DFT results

When an O atom (bonded to 4 In and 1 Zn; 2.58 Å from the defect) at an O vacancy (charge 0; the missing O was bonded to 2 In and 1 Ga; nearest metals Ga at 1.5 Å, In at 1.8 Å, In at 2.4 Å, Zn at 3.2 Å and Zn at 3.2 Å) in amorphous InGaZnO4 cooled from the melt at 3 K/ps is calculated with HSE06 on r2SCAN geometries (remark: such values missed their lab check; a learned potential made the glass), the NQCC C_Q for ¹⁷O is -1.12 MHz.